Simulation summary

According to r²SCAN+rVV10, CoY6Sb2 in P-62m has a per-atom electron population of the occupied Y(4d) states of 2.1, a DOS-weighted average of E − EF over occupied Y 4d states of -1.67 eV, a per-atom electron population of the occupied Co(3d) states of 7.9, a DOS-weighted average of E − EF over occupied Co 3d states of -1.76 eV, a per-atom electron population of the occupied Sb(5s) states of 1.5 and a DOS-weighted average of E − EF over occupied Sb 5s states of -9.84 eV. According to r2SCAN, Hf2VPt9 in P4/mmm has a per-atom electron population of the occupied Hf(5d) states of 2.9, a DOS-weighted average of E − EF over occupied Hf 5d states of -4.11 eV, a per-atom electron population of the occupied V(3d) states of 3.7, a DOS-weighted average of E − EF over occupied V 3d states of -2.14 eV, a per-atom electron population of the occupied Pt(5d) states of 9.0 and a DOS-weighted average of E − EF over occupied Pt 5d states of -3.80 eV. According to r²SCAN+rVV10, SnLa2Se4 in C2/m has a per-atom electron population of the occupied Se(4p) states of 4.6 and an occupied Se 4p band centre relative to the VBM of -2.16 eV. According to r²SCAN+U+rVV10, Li3MnBr6 in P21/c has a per-atom electron population of the occupied Mn(3d) states of 5.1, an occupied Mn 3d band centre relative to the VBM of -3.74 eV, a per-atom electron population of the occupied Br(4p) states of 5.6 and an occupied Br 4p band centre relative to the VBM of -1.63 eV. At the r²SCAN+rVV10 level, Ir2La6TeSe3 in C2/m shows a per-atom electron population of the occupied La(5d) states of 2.0, a DOS-weighted average of E − EF over occupied La 5d states of -2.96 eV, a per-atom electron population of the occupied La(4f) states of 0.2, a DOS-weighted average of E − EF over occupied La 4f states of -2.47 eV, a per-atom electron population of the occupied Ir(5d) states of 8.0 and a DOS-weighted average of E − EF over occupied Ir 5d states of -2.65 eV. According to r²SCAN+U, FeZnBa2O6 in Fm-3m has a per-atom electron population of the occupied O(2p) states of 5.1 and a DOS-weighted average of E − EF over occupied O 2p states of -1.97 eV. At the r2SCAN level, RhCaSr in Pmma shows a per-atom electron population of the occupied Rh(4d) states of 9.0 and a DOS-weighted average of E − EF over occupied Rh 4d states of -1.54 eV. According to r2SCAN, Mo3Al4Si2 in C2 has a per-atom electron population of the occupied Mo(4d) states of 5.6, a DOS-weighted average of E − EF over occupied Mo 4d states of -2.31 eV, a per-atom electron population of the occupied Al(3p) states of 2.1, a DOS-weighted average of E − EF over occupied Al 3p states of -3.73 eV, a per-atom electron population of the occupied Si(3p) states of 2.7 and a DOS-weighted average of E − EF over occupied Si 3p states of -3.93 eV. At the r2SCAN level, Au2YSb in I4/mmm shows a per-atom electron population of the occupied Sb(5p) states of 3.5 and a DOS-weighted average of E − EF over occupied Sb 5p states of -3.66 eV. According to r2SCAN, SnZn3Au4Ba2 in P-4m2 has a per-atom electron population of the occupied Ba(5p) states of 6.0, a DOS-weighted average of E − EF over occupied Ba 5p states of -13.75 eV, a per-atom electron population of the occupied Au(5d) states of 9.8, a DOS-weighted average of E − EF over occupied Au 5d states of -4.74 eV, a per-atom electron population of the occupied Zn(3d) states of 10 and a DOS-weighted average of E − EF over occupied Zn 3d states of -7.48 eV. According to r2SCAN, AlMg2Sc in Cmcm has a per-atom electron population of the occupied Sc(3d) states of 2.2, a DOS-weighted average of E − EF over occupied Sc 3d states of -1.28 eV, a per-atom electron population of the occupied Al(3p) states of 3.3 and a DOS-weighted average of E − EF over occupied Al 3p states of -2.17 eV. At the r2SCAN level, Pd4NbMg in C2/m shows a per-atom electron population of the occupied Nb(4d) states of 4.0, a DOS-weighted average of E − EF over occupied Nb 4d states of -2.57 eV, a per-atom electron population of the occupied Pd(4d) states of 9.4 and a DOS-weighted average of E − EF over occupied Pd 4d states of -3.02 eV. According to r²SCAN+rVV10, UFeKSe3 in Cmcm has a per-atom electron population of the occupied K(3p) states of 6.0, a DOS-weighted average of E − EF over occupied K 3p states of -14.62 eV, a per-atom electron population of the occupied Fe(3d) states of 6.6, a DOS-weighted average of E − EF over occupied Fe 3d states of -2.86 eV, a per-atom electron population of the occupied U(6d) states of 2.5 and a per-atom electron population of the occupied U(5f) states of 3.0. According to r2SCAN, Ca3Zn2Al4 in C2/m has a per-atom electron population of the occupied Zn(3d) states of 10, a DOS-weighted average of E − EF over occupied Zn 3d states of -7.45 eV, a per-atom electron population of the occupied Al(3p) states of 3.0 and a DOS-weighted average of E − EF over occupied Al 3p states of -2.18 eV. According to r2SCAN, V5P3N in P6_3/mcm has a per-atom electron population of the occupied V(3d) states of 4.0, a DOS-weighted average of E − EF over occupied V 3d states of -2.66 eV, a per-atom electron population of the occupied P(3p) states of 3.6, a DOS-weighted average of E − EF over occupied P 3p states of -5.35 eV, a per-atom electron population of the occupied N(2p) states of 4.0 and a DOS-weighted average of E − EF over occupied N 2p states of -6.17 eV. At the r2SCAN level, AuGe13Si17P in Pm shows a per-atom electron population of the occupied Au(5d) states of 9.5, a DOS-weighted average of E − EF over occupied Au 5d states of -5.44 eV, a per-atom electron population of the occupied Ge(4s) states of 1.3, a DOS-weighted average of E − EF over occupied Ge 4s states of -9.52 eV, a per-atom electron population of the occupied Ge(4p) states of 2.7 and a DOS-weighted average of E − EF over occupied Ge 4p states of -3.94 eV. According to r2SCAN, Mn5Si in C2/m has a per-atom electron population of the occupied Mn(3d) states of 5.8, a DOS-weighted average of E − EF over occupied Mn 3d states of -2.79 eV, a per-atom electron population of the occupied Si(3p) states of 3.4 and a DOS-weighted average of E − EF over occupied Si 3p states of -4.30 eV. According to r²SCAN+rVV10, C13H8AgF3N2O3S2 in P-1 has a per-atom electron population of the occupied N(2p) states of 3.6, an occupied N 2p band centre relative to the VBM of -4.87 eV, a per-atom electron population of the occupied H(1s) states of 0.7, an occupied H 1s band centre relative to the VBM of -6.13 eV, a per-atom electron population of the occupied S(3p) states of 2.6 and an occupied S 3p band centre relative to the VBM of -4.57 eV. At the r2SCAN level, Y3La5S8 in R-3m shows a per-atom electron population of the occupied La(5d) states of 2.2, a per-atom electron population of the occupied La(4f) states of 0.2, a DOS-weighted average of E − EF over occupied La 4f states of -2.44 eV, a per-atom electron population of the occupied Y(4d) states of 2.0, a per-atom electron population of the occupied S(3p) states of 4.5 and a DOS-weighted average of E − EF over occupied S 3p states of -4.96 eV. At the r2SCAN level, CuRhY in Cmcm shows a per-atom electron population of the occupied Y(4d) states of 2.0, a DOS-weighted average of E − EF over occupied Y 4d states of -2.47 eV, a per-atom electron population of the occupied Rh(4d) states of 8.5, a DOS-weighted average of E − EF over occupied Rh 4d states of -2.33 eV, a per-atom electron population of the occupied Cu(3d) states of 9.7 and a DOS-weighted average of E − EF over occupied Cu 3d states of -2.92 eV. At the r2SCAN level, Au6Mg2Ca in Immm shows a per-atom electron population of the occupied Au(5d) states of 9.8 and a DOS-weighted average of E − EF over occupied Au 5d states of -4.49 eV. According to r2SCAN, Zn4AuPd5 in P4/mmm has a per-atom electron population of the occupied Pd(4d) states of 9.6, a DOS-weighted average of E − EF over occupied Pd 4d states of -3.14 eV, a per-atom electron population of the occupied Au(5d) states of 9.8, a DOS-weighted average of E − EF over occupied Au 5d states of -4.01 eV, a per-atom electron population of the occupied Zn(3d) states of 10 and a DOS-weighted average of E − EF over occupied Zn 3d states of -7.45 eV. According to r²SCAN+U, Cu2KH3Se2O10 in C2/m has a per-atom electron population of the occupied K(3p) states of 6.0, an occupied K 3p band centre relative to the VBM of -10.76 eV, a per-atom electron population of the occupied Cu(3d) states of 9.2, an occupied Cu 3d band centre relative to the VBM of -3.21 eV, a per-atom electron population of the occupied H(1s) states of 0.3 and an occupied H 1s band centre relative to the VBM of -7.00 eV. At the r2SCAN level, ZrLa7 in Fm-3m shows a per-atom electron population of the occupied La(5d) states of 2.4, a DOS-weighted average of E − EF over occupied La 5d states of -0.96 eV, a per-atom electron population of the occupied La(4f) states of 0.1, a DOS-weighted average of E − EF over occupied La 4f states of -0.60 eV, a per-atom electron population of the occupied Zr(4d) states of 2.7 and a DOS-weighted average of E − EF over occupied Zr 4d states of -0.86 eV. According to r2SCAN, SnCdCs2 in Cmcm has a per-atom electron population of the occupied Sn(5p) states of 3.9 and an occupied Sn 5p band centre relative to the VBM of -0.98 eV. According to r2SCAN, La2NbRh3As4 in P-4m2 has a per-atom electron population of the occupied La(5d) states of 2.1, a DOS-weighted average of E − EF over occupied La 5d states of -2.80 eV, a per-atom electron population of the occupied La(4f) states of 0.2, a DOS-weighted average of E − EF over occupied La 4f states of -1.85 eV, a per-atom electron population of the occupied Nb(4d) states of 4.3 and a DOS-weighted average of E − EF over occupied Nb 4d states of -2.27 eV. At the r2SCAN level, AmNa6O6 in R-3 shows a per-atom electron population of the occupied Am(6d) states of 1.7, an occupied Am 6d band centre relative to the VBM of -3.14 eV, a per-atom electron population of the occupied Am(5f) states of 5.8, an occupied Am 5f band centre relative to the VBM of -1.69 eV, a per-atom electron population of the occupied O(2p) states of 4.9 and an occupied O 2p band centre relative to the VBM of -2.03 eV. According to r²SCAN+rVV10, Sr5Si2I2 in Cmce has a per-atom electron population of the occupied Si(3p) states of 4.4, an occupied Si 3p band centre relative to the VBM of -1.22 eV, a per-atom electron population of the occupied I(5p) states of 5.7 and an occupied I 5p band centre relative to the VBM of -5.27 eV. According to r2SCAN, RbCO in I4/mmm has a per-atom electron population of the occupied Rb(4p) states of 6.0, an occupied Rb 4p band centre relative to the VBM of -11.16 eV, a per-atom electron population of the occupied C(2p) states of 2.5, an occupied C 2p band centre relative to the VBM of -3.82 eV, a per-atom electron population of the occupied O(2p) states of 4.9 and an occupied O 2p band centre relative to the VBM of -4.69 eV. At the r2SCAN level, Cu2LuGdO2Te2 in P4mm shows a per-atom electron population of the occupied Te(5s) states of 1.7, an occupied Te 5s band centre relative to the VBM of -11.94 eV, a per-atom electron population of the occupied Te(5p) states of 4.8 and an occupied Te 5p band centre relative to the VBM of -3.44 eV. According to r2SCAN, AlPtRuSc in Pmmm has a per-atom electron population of the occupied Al(3p) states of 2.3 and a DOS-weighted average of E − EF over occupied Al 3p states of -3.73 eV. At the r2SCAN level, YbLi3Sb2 in P-3m1 shows a per-atom electron population of the occupied Yb(5d) states of 2.0, a per-atom electron population of the occupied Yb(4f) states of 13.6, a DOS-weighted average of E − EF over occupied Yb 4f states of -0.86 eV, a per-atom electron population of the occupied Sb(5s) states of 1.5, a DOS-weighted average of E − EF over occupied Sb 5s states of -8.61 eV and a per-atom electron population of the occupied Sb(5p) states of 4.2.